DFT results

Formula & Symmetry & Case & Method & Remark & Result \\
\hline
F-modified Si(100) (16.9 F nm⁻² added to the bare p(2×2) buckled-dimer reconstruction) & - & one impact of a neutral 25 eV Ar atom, incident along the normal, aimed at a point 0.1 Å from the highest Si atom, on a line that passes 1.43 Å from F 0.7 Å above the top and 1.53 Å from F 0.7 Å above the top, slab at 0 K, depths below the host's highest atom, negative above it & r²SCAN molecular dynamics & the total energy wasn't well conserved; one trajectory, not a mean & E$_{kin}$ of the projectile at 81.4 fs 0.89 eV; E$_{kin}$ of the projectile at 111.3 fs 0.91 eV \\
cubic gallium(III) arsenide & - & Au at the Ga position, net spin 3 μB at charge +1 and 2 μB at charge 0 & DD-r²SCAN & the spin is unsure & (+/0) donor level above the valence band 0.00 eV; (+/0) donor level below the conduction band 1.34 eV \\
4H-silicon carbide & No. 186 & P–Sc complex (P$_{\mathrm{Si}}$–Sc$_{\mathrm{Si}}$), 4H polytype, charge +1, C1 symmetry, local vibrational mode: the only one, mostly of atoms other than the defect's P, in a phonon gap & HSE06 at r²SCAN's lattice & its lab check passed, but had no case like this & ν$_{harm}$ 679 cm⁻¹ \\
amorphous gallium zinc oxide with an atomic Ga:Zn ratio of 1:2 & - & Zn atom (bonded to 4 O at 1.94 to 2.12 Å), defect-free, quenched sample 3 & LAK on r²SCAN geometries & such values missed their lab check; a learned potential made the glass & C_Q(⁶⁷Zn) 13.3 MHz \\